Computed values

Formula & Space group & Case & Functional & Remark & Result \\
\hline
wurtzite AlN with Zn on 8.33% of the cation sites and Ti on 8.33% of the cation sites & - & (0001) film at -2% biaxial strain, one quasi-random Al40Zn4Ti4N48 cell & DFT-LDA & not checked against measurements & lattice constant a 3.057 Å; lattice constant c 5.024 Å \\
Pt cluster with 2 atoms on a free-standing MoS$_{2}$ single layer containing V_S at one in 16 top S sites & - & lowest-energy structure found, unreacted with the surface & rev-vdW-DF2 & the same calculation in r2SCAN+rVV10 missed its lab check; a much lower form may have been missed; the flat form isn't level & energy per atom relative to the bulk metal 1.35 eV \\
surface decomposition of SiHBr$_{3}$* to SiHBr$_{2}$* + Br* on the Si termination of TaSi$_{2}$(10-12) & - & - & rev-vdW-DF2 & a lower path, on which other bonds change too, may exist & Br-Si distance in the transition state (breaking bond) 2.35 Å; magnitude of the transition state's imaginary frequency (rigid slab) 47 cm-1; net Bader charge on the adsorbate in the transition state -0.18 e; zero-point correction to the forward barrier -0.04 eV \\
monoclinic HfO2 & P21/c & Pb on Hf's site, net spin 1 μB at charge -1 and 0 μB at charge -2 & r2SCAN meta-GGA & one charge is never the lowest (negative U); such values missed their lab check & emission width at 0 K (electron capture at charge -1) 0.55 eV \\
H$_{3}$PO$_{4}$-assisted hydrolysis of the Si–N bond in the silicon nitride cluster model Si(NH$_{2}$)(OH)$_{2}$-N(SiH$_{3}$)$_{2}$ in aqueous solution & - & 3 additional explicit water molecules, 1 M etchant, associative mechanism & ωB97M-V/SMD//B3LYP-D4 & this method missed its lab check & Gibbs energy of the reactant complex relative to the separated reactants (25 °C) -6.9 kJ/mol; Gibbs energy of the first transition state relative to the separated reactants (Si-O forms, 25 °C) 20.1 kJ/mol; Gibbs energy of the first intermediate relative to the separated reactants (adduct, 25 °C) 7.0 kJ/mol; Gibbs energy of the second intermediate relative to the separated reactants (adduct, 25 °C) 5.7 kJ/mol; Gibbs energy of the third transition state relative to the separated reactants (H transfer, 25 °C) 10.4 kJ/mol; Gibbs energy of the third intermediate relative to the separated reactants (adduct, 25 °C) -8.4 kJ/mol \\
amorphous In2O3 & - & O atom (bonded to 3 In; 3.21 Å from the defect) at interstitial H (charge -1; as a hydroxyl; nearest metals In at 2.6 Å, In at 2.7 Å, In at 3.0 Å, In at 3.2 Å and In at 3.2 Å) & r2SCAN meta-GGA & such values missed their lab check; a learned potential made the glass; it may ionize in a larger cell; metals trap two of the electrons, and in HSE06 such forms are almost never as stable as charge +1; includes a lasting rearrangement of the glass & quadrupole coupling C_Q of ¹⁷O -2.50 MHz; field-gradient asymmetry η 0.62 \\
CaSi2 & I41/amd & r2SCAN structure & HSE06 hybrid DFT & - & mean Fermi velocity 8.45 ×10⁵ m/s \\
tetragonal PbTiO3 & P4mm & Zr on Pb's site & DD-RSH-CAM & less sure for a partly filled d or f shell & transition level above valence band (+2/+1) 2.73 eV; transition level below conduction band (+2/+1) 1.15 eV \\
InGaZnO$_{4}$ with an amorphous structure & - & Ga atom (bonded to 4 O; 2.98 Å from the defect) at an O vacancy (charge +2; the missing O was bonded to 1 In, 1 Ga and 1 Zn; nearest metals Ga at 2.1 Å, Zn at 2.1 Å, In at 2.5 Å, Ga at 3.0 Å and Zn at 3.4 Å) & r2SCAN meta-GGA & not checked against measurements; a learned potential made the glass; without the cell's charged background, about 0.2 eV higher per unit of positive charge; with the core hole its sign may differ & initial-state Ga 1s binding-energy shift (relative to its element's mean in the defect-free film) 0.11 eV; initial-state Ga 1s binding-energy shift (relative to the same atom without the defect) 0.02 eV \\
elementary step CH$_{3}$NH(ad) → CH$_{3}$(ad) + NH(ad) on TiSi(210) terminated by Si atoms (axis order b < c < a) & - & - & optB88-vdW//rev-vdW-DF2 & not checked against measurements & reaction energy (each species adsorbed separately) -0.66 eV \\
non-polar orthorhombic (Pbcn) HfO2 with Ca on 3.12% of the cation sites and compensating vacancies on 1.56% of the O sites & - & clamped to the polar phase's (001) plane at -2% biaxial strain, in its own lowest orientation, one quasi-random Hf31CaO63 cell & r2SCAN+rVV10 & - & effective coordination number of Ca 5.0; mean bond length of Ca 2.263 Å; effective coordination number of Hf 5.7; mean bond length of Hf 2.071 Å; effective coordination number of O 2.9; mean bond length of O 2.074 Å \\
restructured a-SiO$_{2}$ terminated by free OH after adsorption of 0.7 HCl molecules per nm² & - & reaction HCl(g) → HCl(surface, split or whole), 1.45 nm² slab cell & r2SCAN+rVV10 & not checked against measurements; a rebuilt layer, which a real surface needn't reach; its edge-sharing tetrahedra may be unusually reactive; one patch of a glass that a learned potential made & mean reaction energy (from zero up to this coverage) -1.82 eV \\
otherwise hydrogen-terminated 4H-SiC(0001) surface with steps one bilayer high & - & reaction AlCl3(g) → AlCl2* + Cl* (dissociative adsorption) at two neighbouring atoms of a step's edge (bare C and bare C), in-plane supercell area 2.62 nm² & r2SCAN+rVV10 & not checked against measurements & reaction energy (from the separated reactants to the product) -1.60 eV \\
bare (100) surface of TiN & - & ordered monolayer of the phosphonic acid C18H39O3P (R-PO(OH)2 → RPO3* + H2, R = octadecyl), coverage 3.2 molecules nm⁻², 2 per surface cell & optB88-vdW on rev-vdW-DF2 geometries & this kind of calculation missed its lab check; such changes were mostly too negative; noisy by about 0.05 eV & change in work function on coating 0.76 eV \\
NH$_{3}$ on GaAs(110) with full OH coverage of the top Ga atoms and full H coverage of the top As atoms (one per atom) & - & coverage 0.74 × 10¹⁴ cm⁻², molecular state & r2SCAN+rVV10 & the surface is metastable, as it has a lower form; at best metastable, as a reacted form is lower in r2SCAN+rVV10; a bond of the surface opens & deformation energy of the surface 1.16 eV; deformation energy of the adsorbate 0.03 eV; interaction energy of the deformed adsorbate and surface -1.90 eV; nonlocal dispersion term of the adsorption energy -0.12 eV; zero-point energy change on adsorption 0.13 eV; highest harmonic wavenumber of the adsorbate 3565 cm-1 \\
non-crystalline SiO$_{2}$ with 1 mol of OH per 6 mol of Si (simulation cell Si$_{36}$O$_{75}$H$_{6}$) & - & one NH3 molecule, saddle point at a single cell's diffusion bottleneck, in an Si11O11 ring, centered 2.04 Å from the closest atom of the guest-free glass, closest contact d(H–O) = 2.18 Å & r2SCAN+rVV10 & the glass is a bond-switching model; one of the path's saddles is unconfirmed, so the barrier may be too low; a lower path may be missing & Bader charge of the molecule 0.01 e; longest bond length in the molecule 1.022 Å; largest displacement of an atom of the glass 2.38 Å; strain energy of the glass 0.47 eV; strain energy that stays once the gas is removed 0.05 eV \\
pristine C54 TiSi$_{2}$(001) & - & Cl atom (bonded to Zr, and to Ti of the surface; Cl-Zr 2.51 Å, Cl-surface Ti 2.45 Å; one of 2 alike) of intact adsorbed ZrCl4, at a coverage of 0.64/nm² & r2SCAN on r2SCAN+rVV10 geometries & the thin slab distorts; the surface is metastable, as it has a lower form; partly dissociated, with a bond stretched by over 18% & Bader charge of Cl (ground state) -0.70 e; Bader charge of Cl (with the core hole, counting its charge) -0.07 e; adsorbate's gain of Bader electrons with the core hole (which overstates the charge transfer) 0.59 \\
a-In–Ga–Zn–O with cation ratio In:Ga:Zn = 5:1:3 & - & In atom (bonded to 5 O; 3.67 Å from the defect) at an O vacancy holding one H (charge +1; as H on metal; the missing O was bonded to 3 In and 1 Zn; nearest metals In at 2.0 Å, In at 2.2 Å, Zn at 2.2 Å, In at 2.7 Å and In at 3.5 Å) & HSE06 on r2SCAN geometries & such values missed their lab check, which had only other elements; a learned potential made the glass & quadrupole coupling C_Q of ¹¹⁵In -168 MHz \\
isolated neutral Cu–Kr atom pair & - & head-on approach along the lowest potential curve found, at the stated c.m. energy & scalar-relativistic LDA & not checked against measurements & distance of closest approach (at 1 eV) 1.918 Å; distance of closest approach (at 3 eV) 1.740 Å; distance of closest approach (at 10 eV) 1.510 Å; distance of closest approach (at 30 eV) 1.277 Å; distance of closest approach (at 100 eV) 1.015 Å; distance of closest approach (at 300 eV) 0.801 Å \\
HfF$_{4}$(100) & - & reaction Hf(NMe2)* + 3 F* → Hf vacancy + HfF3(NMe2)(g) at a top Hf atom (originally bonded to 6 F), 1.52 nm² slab cell & HSE06-D3(BJ)//r2SCAN+rVV10 & not checked against measurements & desorption energy of the etch product 3.64 eV \\
isolated neutral Na–W atom pair & - & head-on approach along the lowest potential curve found, at the stated c.m. energy & scalar-relativistic LDA & not checked against measurements & distance of closest approach (at 300 eV) 0.738 Å; distance of closest approach (at 1000 eV) 0.526 Å; distance of closest approach (at 3000 eV) 0.3618 Å \\
SiH$_{3}$ overlayer on ZrSi$_{2}$(021) (Si termination, c < a < b) & - & slab cell with a surface area of 0.92 nm² & RPBE//rev-vdW-DF2 & not checked against measurements & mean formation energy per adsorbate (1.1 per nm², against SiH4(g) and H2(g)) -0.65 eV; mean formation energy per adsorbate (2.2 per nm², against SiH4(g) and H2(g)) -0.57 eV; mean formation energy per adsorbate (3.3 per nm², against SiH4(g) and H2(g)) -0.39 eV; mean formation energy per adsorbate (4.4 per nm², against SiH4(g) and H2(g)) -0.29 eV; mean formation energy per adsorbate (5.5 per nm², against SiH4(g) and H2(g)) -0.20 eV; mean formation energy per adsorbate (6.6 per nm², against SiH4(g) and H2(g)) -0.09 eV \\
H-terminated Si$_{0.5}$Ge$_{0.5}$(001)-(2×1), pseudomorphically strained to Si (−2.0%) & - & reaction GeH4(g) + H* → GeH3* + H2(g) (exchange with a surface group; the molecule's Ge atom gives one of its own H atoms to the leaving group, and takes the surface's) at a surface Si atom, in-plane supercell area 2.36 nm² & HSE06-D3(BJ)//r2SCAN+rVV10 & not checked against measurements; a lower path may exist; one random arrangement of the alloy & activation barrier (from the adsorbed state) 2.16 eV; transition-state energy (relative to the separated reactants) 1.84 eV; reverse barrier (from the adsorbed products) 2.32 eV; overall barrier (largest rise from any state to a later one, desorption included) 2.16 eV \\
substitutional Cu on the Si site 2.3 Å below the Mo/Si-terminated (110) surface of tetragonal MoSi$_{2}$ & - & - & rev-vdW-DF2 & - & height of Cu above the clean surface's top atoms -2.25 Å; displacement of Cu from the lattice site 0.05 Å; distance from Cu to the nearest Si 2.42 Å; distance from Cu to the nearest Mo 2.67 Å; Bader charge of Cu -0.20 e; largest displacement of a host atom 0.18 Å \\
vacancy left by removing one Rh atom from the Al/Rh-terminated (110) surface of CsCl-type RhAl & - & bulk-terminated surface & PBEsol + transition-state theory with r2SCAN vibrations & the same calculation in r2SCAN missed its lab check on pure metals' adatoms & log10 of the defect's own diffusion coefficient in cm²/s at 300 °C (across [001]) -26.0; log10 of the surface mass-transport diffusivity δD in cm³/s at 100 °C (across [001], stoichiometric crystal) -61.0; log10 of the surface mass-transport diffusivity δD in cm³/s at 300 °C (across [001], stoichiometric crystal) -43.0; log10 of the surface mass-transport diffusivity δD in cm³/s at 400 °C (across [001], stoichiometric crystal) -38.0 \\
hydroxylated m-ZrO$_{2}$(-111), bridging OH coverage 4.5 nm⁻² & - & reaction O-H* + Ru(tmm)(CO)3 → O-Ru(CO)3(tmm·H)* (Ru(tmm)(CO)3 = tricarbonyl(trimethylenemethane)ruthenium) at a full inhibitor layer of butanal (bound by butanal + H* → C4H9O*; 3.0 per nm²), less one molecule per cell,, in-plane cell area 1.33 nm² & ωB97M-V//r2SCAN+rVV10 & not checked against measurements & reaction energy (from the separated reactants to the adsorbed products) -0.60 eV \\
amorphous In-Ga-Zn oxide (In:Ga:Zn = 1:4:1) & - & O atom (bonded to 2 In and 2 Ga; to 1 In and 2 Ga without the defect; 3.28 Å from the defect) at an O vacancy holding one H (charge -1; as H on metal; the missing O was bonded to 3 Ga; nearest metals Ga at 1.8 Å, Ga at 2.0 Å, Ga at 2.3 Å, In at 2.8 Å and Ga at 2.9 Å) & LAK on r2SCAN geometries & such values missed their lab check; a learned potential made the glass; metals trap two of the electrons, and in HSE06 such forms are almost never as stable as charge +1; includes a lasting rearrangement of the glass & quadrupole coupling C_Q of ¹⁷O 4.04 MHz \\
capture of a free electron by vapor-phase MoCl(CO)$_{2}$ with dissociation to MoCl(CO)⁻ + CO & - & - & ωB97M-V//ωB97X-D3(BJ) & not checked against measurements; a ground state's spin is unsure & thermochemical threshold energy at 0 K -0.14 eV \\
reaction of adsorbed TaBr with adsorbed H to give adsorbed Ta and adsorbed HBr on the Al-terminated (110) surface of Al$_{3}$Ta & - & - & RPBE//rev-vdW-DF2 & this method puts whole depositions too far uphill & reaction energy (each species adsorbed separately) 2.10 eV \\
gas-phase dissociation BMe(OH)⁺ → BMe + OH⁺ & - & - & ωB97M-V//ωB97X-D3(BJ) & not checked against measurements & dissociation energy at 0 K 12.02 eV \\
gaseous Mo(C4H6)(CO)4 & - & name: (butadiene)tetracarbonylmolybdenum & binary-encounter-Bethe (BEB) theory on Hartree-Fock orbitals with an ωB97M-V threshold & not checked against measurements; Hartree-Fock's electronic state may differ from DFT's & total electron-impact ionization cross section at 8 eV 0.103 Å²; total electron-impact ionization cross section at 10 eV 0.969 Å²; total electron-impact ionization cross section at 12 eV 2.18 Å²; total electron-impact ionization cross section at 15 eV 3.96 Å²; total electron-impact ionization cross section at 20 eV 7.91 Å²; total electron-impact ionization cross section at 30 eV 15.4 Å² \\
wurtzite-type AlN substituted with zinc on 18.8% of the cation sites and compensating nitrogen vacancies on 6.25% of the nitrogen sites & - & 0 GPa, Al$_{39}$Zn$_{9}$N$_{45}$ quasirandom supercell, single configuration & r2SCAN meta-GGA & the same calculation in r2SCAN+rVV10 missed its lab check & electromechanical coupling kt² 6.5 % \\